First-principles data

At the r2SCAN level, dissolved Ir in OsAl (Pm-3m) (rich limits set by the pure elements or spontaneous vacancies, ignoring other compounds) (remark: this method missed its lab check; this route is in doubt) shows an equilibrium activation energy Q for diffusion via Os vacancies in the Os-rich limit, measured from its lowest-energy site of 4.34 eV, an equilibrium activation energy Q for diffusion via Al vacancies in the Os-rich limit, measured from its lowest-energy site of 8.49 eV, an equilibrium activation energy Q for diffusion via Os vacancies in the Al-rich limit, measured from its lowest-energy site of 3.45 eV and an equilibrium activation energy Q for diffusion via Al vacancies in the Al-rich limit, measured from its lowest-energy site of 11.14 eV.